Calculated properties

Within RPBE//rev-vdW-DF2, the reaction Ru(acac)2(CO)2* → Ru(CH3C(O)CC(CH3)O)(acac)(CO)2* + H* on Ru/Si-terminated CsCl-type RuSi(110) (acac: acetylacetonate) (remark: the reactant is unbound in this method, so this means little) is found to have an E_a from the adsorbed reactant of 1.83 eV.
Within transition-state theory on HSE06-D3(BJ)//r²SCAN+rVV10, the reaction [C7H5O2]* + Ru(tmm)(CO)3 → [C7H5O2]Ru(tmm)(CO)2* + CO (Ru(tmm)(CO)3 = tricarbonyl(trimethylenemethane)ruthenium) at a full inhibitor layer of benzoic acid (bound by PhCOOH + OH* → C7H5O2* + H2O; 0.7 per nm²) on methylated amorphous SiO2 (a model of SiOCH), with 2.8 Si-CH3 and 1.4 OH per nm² (1.45 nm² cell, gas at 10 Pa) (remark: not checked against measurements; an unconfirmed saddle; one patch of a glass that a learned potential made; the slab may have a lower form; with estimated vibrations) is found to have a log10 of the first-order rate constant for reaction of the adsorbed species, in s⁻¹, at 250 °C of -5.5.
Within hybrid DFT (HSE06), W-site Os in free-standing 2H-WS2 single layer (remark: a charge is only barely stable) is found to have a lowest-energy charge state for a mid-gap Fermi level of 0.00 e, a largest stable q (signed) of 2 e and a lower end of the range of stable charges of 0.00 e.
Within PBE0-D3(BJ), the gas-phase reaction LaCl3(SMe2) → LaCl3 + Me2S is found to have a La-S bond length to the leaving ligand in the reactant of 2.961 angstrom, a summed Wiberg-Mayer bond order to the departing ligand of 0.47, a relaxed force constant of the cleaved bond, before cleavage of 55 N/m, a q_Bader(LG), reactant (LG = leaving group) of 0.11 e and an unrelaxed electronic dissociation energy of 114 kJ mol⁻¹.
Within RPBE//rev-vdW-DF2, the elementary step CCCHO* + O* → CCCO* + OH* on Cu(111) is found to have an energy barrier measured from the isolated adsorbed reactants of 0.60 eV.
An In atom (neighbours O at 2.11, 2.13, 2.15, 2.17 and 2.26 Å; nearest metal In at 3.16 Å; 4.7 Å from the defect) at an O vacancy (charge +1; the missing O was bonded to 3 In and 1 Ga; nearest metals In at 1.9 Å, In at 2.1 Å, Ga at 2.2 Å, In at 2.7 Å and Ga at 3.3 Å) in amorphous In-Ga-O with In:Ga = 2:1 was studied in LAK on r²SCAN geometries (remark: a learned potential made the glass; this form is never the stable one in HSE06), where its s-like net spin within the atom's PAW radius equals 0.001 electrons, its spin-up minus spin-down p occupancy of the atom's PAW sphere equals 0.001 electrons and its atomic d spin population ρ_d within the PAW radius equals 0.000 electrons.
Within r²SCAN on r²SCAN+rVV10 geometries, a C atom (in C5O5W; bonded to O and W; one of 3 alike) of reacted W(CO)6 (split into C5O5W (on W) and CO (on W)) on bare W(110) (coverage 0.88 per nm²) (remark: other products may be lower) is found to have a ground-state Bader charge of C of 0.90 e, a Bader atomic charge q(C) in the core-hole final state, hole charge counted of 0.27 e, an increase in the adsorbate's Bader electron population with the core hole (an overestimate of the charge transfer) of 0.94 and a range of initial-state C 1s core-level shifts among like atoms (max − min) of 0.11 eV.
Within ωB97M(2) with measured sublimation enthalpies and rev-vdW-DF2's formation energy of the solid, the reaction Ni(iPr-dad)2(g) + 4 SiH3Cl(g) → NiSi2(s) + 4 CH3C(CH2)NH2(g) + 2 SiCl2(g) + 2 C2H4(g) + 4 H2(g) (iPr-dad: 1,4-diisopropyl-1,4-diazabutadiene) (remark: the same calculation in ωB97M-V missed its lab check) is found to have a ΔH_298K for the reaction of 3.28 eV.
Within r²SCAN ΔSCF on HSE06 geometries, a Si atom (bonded to 4 O at 1.61 to 1.63 Å; 5.5 Å into the amorphous SiO2 from the interface) in a stack of SiO2 on Si0.75Ge0.25(110) strained to Si (remark: atoms' shifts narrowly missed their lab check; one small model of the interface; the frozen core made Si's shifts 12% too large in test molecules; includes this model's interface dipole) is found to have an E_B − ⟨E_B⟩ for Si 2p (average taken inside the Si0.75Ge0.25) of 3.98 eV.
Within ωB97M-V//ωB97X-D3(BJ), the gas-phase dissociative ionization e⁻ + ZnCl2(C2H4) → ZnCl2 + C2H4⁺ + 2 e⁻ (remark: not checked against measurements) is found to have an E_th (thermochemical, 0 K) of 10.56 eV.
atomic O adsorbed on bare Si0.5Ge0.5(100), with buckled dimers (p(2×2)) (coverage of 0.82 × 10¹⁴ cm⁻²) was studied in r²SCAN+rVV10 (remark: one random arrangement of the alloy; a bond of the surface opens), where its shortest interfacial O-Si bond, adsorbate O to substrate Si equals 1.62 angstrom.
Ru2Si (Pnma) (0.2 at.% excess Ru) was studied in RPBE + transition-state theory with r²SCAN vibrations (remark: the same calculation in r2SCAN missed its lab check on diffusion in compounds; a lower path may exist), where its Arrhenius activation energy of the b-axis net-transport diffusion coefficient (not the tracer one) of Si at 300 °C equals 3.33 eV, its log₁₀(D_b / cm² s⁻¹) for net Si transport at 100 °C (non-tracer) equals -46.5, its log₁₀(D_b / cm² s⁻¹) for net Si transport at 300 °C (non-tracer) equals -30.8 and its log₁₀(D_b / cm² s⁻¹) for net Si transport at 400 °C (non-tracer) equals -26.5.